Computed values

Q: What does GGA-PBEsol give for the band of the antisymmetric N-H stretch of weakly hydrogen-bonded NH2 bonded to Hf and Si (one mode per cell) at the reacting site before the step N-HfCl2(NH2)* + NH3 → N-HfCl(NH2)2* + HCl (earlier: HfCl4 binds at N-H and loses Cl as HCl, then NH3 replaces the grafted group's Cl with NH2, releasing HCl) on β-Si$_{3}$N$_{4}$(0001) functionalized with NH$_{2}$ at 6.0/nm² and NH at 6.0/nm² (simulation cell of 1.5 nm²) (remark: not checked against measurements; rough, from few k-points)?
A: The I$_{IR}$ per cell (in-plane, x + y) is 100 km/mol.